{"compound": "bare TiN(100) surface", "system": "reaction MoCl5 → MoCl4* + Cl* at a full inhibitor layer of CF3C2H4SH (bound by CF3C2H4SH → C3H4SF3* + ½ H2; 5.6 per nm²), less one molecule per cell,, 1.78 nm² cell", "method": "r²SCAN+rVV10", "reacting Mo-Cl distance at the transition state [Å]": 2.82, "reacting Cl-Ti distance at the transition state [Å]": 3.10}
{"compound": "pristine Ru(0001)", "system": "tricarbonyl(trimethylenemethane)ruthenium adsorbed on a full inhibitor layer of phenylphosphonic acid (bound by PhPO3H2 → PC6H6O3* + ½ H2; 1.9 per nm²), 1.57 nm² cell", "method": "optB88-vdW//r²SCAN+rVV10", "remark": "not checked against measurements", "molecular adsorption energy (negative if bound) [eV]": -0.75}
{"compound": "(110) face of tungsten with a half monolayer of atomic oxygen adsorbed in threefold hollow positions (2×1 periodicity)", "system": "MoO2Cl2 adsorbed on a full inhibitor layer of aniline (bound by aniline → C6H6N* + ½ H2; 3.5 per nm²), 1.70 nm² cell", "method": "r²SCAN+rVV10", "remark": "not checked against measurements", "molecular adsorption energy (negative if bound) [eV]": -0.42}
{"compound": "product state of O-H* + Ru(EtCp)(dmpd) → O-Ru(EtCp)* + Hdmpd on a-HfO2 at 6.7 OH nm⁻²", "system": "reaction Ru(EtCp)* + H2 → RuH* + EtCpH, 1.19 nm² cell", "method": "ωB97M-V//r²SCAN+rVV10", "remark": "not checked against measurements; from a constrained structure, not a true saddle; one patch of a glass that a learned potential made; the reference surface relaxed to a lower form", "activation barrier (from the adsorbed state) [eV]": 0.87, "transition-state energy (relative to the separated reactants) [eV]": 0.65}
{"compound": "Si(110) surface with each topmost Si atom capped by one hydrogen atom", "system": "GeCl4 adsorbed, 1.25 nm² cell, gas at 10 Pa", "method": "transition-state theory on r²SCAN+rVV10", "remark": "not checked against measurements", "log10 of the equilibrium fractional coverage by the intact molecule, ignoring reactions (250 °C)": -9.6}
{"compound": "bare Cu(111)", "system": "reaction [C4H9S]* + CoCp(CO)2 → [C4H9S]Co(C5H5)(CO)* + CO (CoCp(CO)2 = dicarbonyl(cyclopentadienyl)cobalt) at a full inhibitor layer of butanethiol (bound by BuSH → C4H9S* + ½ H2; 6.1 per nm²), less one molecule per cell,, 1.48 nm² cell", "method": "optB88-vdW//r²SCAN+rVV10", "remark": "not checked against measurements", "reaction energy (from the separated reactants to the adsorbed products) [eV]": 1.38, "reaction energy (from the separated reactants to the separated products) [eV]": 1.23}
{"compound": "a-SiO2 (4.1 OH/nm²)", "system": "reaction [C8H18O3P]* + Ru(tmm)(CO)3 → [C8H18O3P]Ru(tmm)(CO)2* + CO (Ru(tmm)(CO)3 = tricarbonyl(trimethylenemethane)ruthenium) at a full inhibitor layer of octylphosphonic acid (bound by OctPO3H2 + OH* → PC8H18O3* + H2O; 4.1 per nm²), less one molecule per cell,, 1.45 nm² cell", "method": "r²SCAN+rVV10", "remark": "not checked against measurements; an unconfirmed saddle; one patch of a glass that a learned potential made; the reference layer relaxed to a lower form; the slab has a lower form", "transition-state energy (relative to the separated reactants) [eV]": 1.70, "activation barrier (from the adsorbed state) [eV]": 2.26}
{"compound": "amorphous MoO3 with 4.1 OH per nm² (a model of molybdenum's native oxide)", "system": "reaction Ru(EtCp)2 → C14H17Ru* + H* (by C-H scission, and then H2O leaves to the gas; Ru(EtCp)2 = bis(ethylcyclopentadienyl)ruthenium) at a full inhibitor layer of 3-hexyne (bound by hexyne + H* → C6H11*; 2.7 per nm²), less one molecule per cell,, 1.46 nm² cell, gas at 10 Pa", "method": "transition-state theory on optB88-vdW//r²SCAN+rVV10", "remark": "not checked against measurements; from a constrained structure, not a true saddle; its electronic state is in doubt; one patch of a glass that a learned potential made; with estimated vibrations", "log10 of the net rate per site in s⁻¹, ignoring competing reactions (150 °C)": -6.0, "log10 of the net rate per site in s⁻¹, ignoring competing reactions (250 °C)": -5.1, "log10 of the net rate per site in s⁻¹, ignoring competing reactions (350 °C)": -4.5}
{"compound": "amorphous Al2O3 with 7.2 OH per nm²", "system": "reaction O-[C10H23Si]* + MoO2Cl2 → O-MoOCl2(O[C10H23Si])* at a full inhibitor layer of (dimethylamino)dimethyl(octyl)silane (bound by SiMe2(nOct)(NMe2) + H* → SiC10H23* + C2H7N; 2.7 per nm²), 1.11 nm² cell, gas at 10 Pa", "method": "transition-state theory on rev-vdW-DF2//r²SCAN+rVV10", "remark": "not checked against measurements; an unconfirmed saddle; one patch of a glass that a learned potential made; the product can fall back, so it assumes a further step that takes 1 s; the slab has a lower form; with estimated vibrations", "log10 of the net rate per site in s⁻¹, ignoring competing reactions (250 °C)": -11.0, "log10 of the net rate per site in s⁻¹, ignoring competing reactions (400 °C)": -10.8, "log10 of the net rate per site in s⁻¹, ignoring competing reactions (550 °C)": -11.5}
{"compound": "a-WO3 surface (4.1 OH nm⁻²) representing the native oxide of tungsten", "system": "reaction C4H10O3P* + H2O → BuPO3H2 + OH* at a full inhibitor layer of butylphosphonic acid (bound by BuPO3H2 + OH* → PC4H10O3* + H2O; 1.4 per nm²), 1.46 nm² cell, gas at 10 Pa", "method": "transition-state theory on r²SCAN+rVV10", "remark": "this method missed its lab check on layers' densities and losses; an approximate top, which may be no true saddle; an unconfirmed saddle; one patch of a glass that a learned potential made; with estimated vibrations", "Arrhenius activation energy of the reaction from the adsorbed state (250 °C) [eV]": 1.98, "log10 of the prefactor of the reaction from the adsorbed state in s⁻¹ (250 °C)": 15.2, "log10 of the rate constant of the reaction from the adsorbed state in s⁻¹ (250 °C)": -3.9, "log10 of the reverse rate constant in s⁻¹ (250 °C)": 0.6, "log10 of the reaction probability per collision (250 °C)": -14.9}
{"compound": "hydroxylated m-ZrO2(-111) with 4.5 bridging OH/nm²", "system": "reaction O-H* + Ru(cymene)(chd) → O-Ru(chd)(cymene·H)* (Ru(cymene)(chd) = (1,3-cyclohexadiene)(p-cymene)ruthenium), 1.33 nm² cell, gas at 10 Pa", "method": "transition-state theory on r²SCAN+rVV10", "remark": "this method missed its lab check on sticking probabilities; a lower path may exist; the product can fall back, so it assumes a further step that takes 1 s; with estimated vibrations", "log10 of the net rate per site in s⁻¹, ignoring competing reactions (150 °C)": -17.5, "log10 of the net rate per site in s⁻¹, ignoring competing reactions (250 °C)": -17.0, "log10 of the net rate per site in s⁻¹, ignoring competing reactions (350 °C)": -16.8, "log10 of the net rate per site in s⁻¹, ignoring competing reactions (450 °C)": -16.5}
{"compound": "(0001) surface of wurtzite CoO bearing 5.7 bridging OH groups per square nanometre, representing cobalt native oxide", "system": "reaction Ru(PhEt)(Et-chd) → C16H21Ru* + H* (by C-H scission, and then H2O leaves to the gas, taking the surface's OH with it; Ru(PhEt)(Et-chd) = (1-ethyl-1,4-cyclohexadiene)(ethylbenzene)ruthenium), 1.40 nm² cell, gas at 10 Pa", "method": "transition-state theory on optB88-vdW//r²SCAN+rVV10", "remark": "r2SCAN+rVV10 missed its lab check on sticking probabilities; a lower path may exist; an upper limit; crowded by its periodic images; this method nearly closes the oxide's gap; with estimated vibrations", "log10 of the net rate per site in s⁻¹, ignoring competing reactions (150 °C)": -4.1, "log10 of the net rate per site in s⁻¹, ignoring competing reactions (250 °C)": -3.4, "log10 of the net rate per site in s⁻¹, ignoring competing reactions (350 °C)": -3.0, "log10 of the net rate per site in s⁻¹, ignoring competing reactions (450 °C)": -2.6}
{"compound": "β-Si3N4(0001) with 6.0 Cl and 6.0 NH per nm²", "system": "reaction Ru(tmm)(CO)3 → Ru(tmm)(CO)2* + CO (Ru(tmm)(CO)3 = tricarbonyl(trimethylenemethane)ruthenium), 1.50 nm² cell", "method": "optB88-vdW//r²SCAN+rVV10", "remark": "r2SCAN+rVV10 missed its lab check on barriers", "activation barrier (from the adsorbed state) [eV]": 1.74, "transition-state energy (relative to the separated reactants) [eV]": 1.26}